First-principles data

## SrZn3Sb3 in R-3, No. 148, Ga_Sb, site fraction 1/12
PBEsol results
substitution energy: 0.61 eV

## Fr3As(0001) slab in P6_3/mmc, No. 194, 17.0 Å thick
r2SCAN results
remark: doubtful
E_vac − EF: 1.60 eV

## CaMnCl4, Cr_Mn in a sheet, site fraction 1/6
HSE06 results
ionization energy: 7.11 eV

## Hf4Pd in I4/mmm, Zr substituting for Hf (13-fold site), 1 in 20
PET-OMat-S (machine-learned potential) results
substitution energy: 0.02 eV

## CoPdZn2(110) slab in P4/mmm, No. 123, 8.2 Å thick
GAM results
E_vac − EF: 4.24 eV

## La4Ti3O12 in R-3, P substituting for O (4-fold site), 1 in 24
PBEsol results
cell spin magnetic moment: 1 Bohr magnetons
largest single-site spin moment (m_max): 0.465 Bohr magnetons

## Mg3Zn4S2Se5 in R3m, No. 160, Sb_S (next to 4 Zn), site fraction 1/6
PBEsol results
substitution energy: 2.61 eV

## CaScSe2, (100)-oriented film, approximately 8 Å thick, {110} in cubic notation, with barium replacing the outermost calcium
PBEsol results
average nearest-neighbor distance ⟨dNN⟩: 2.722 Å
thickness between the outermost atoms: 6.725 Å
nearest-neighbor distance between a substituted site and the rest of the film: 3.038 Å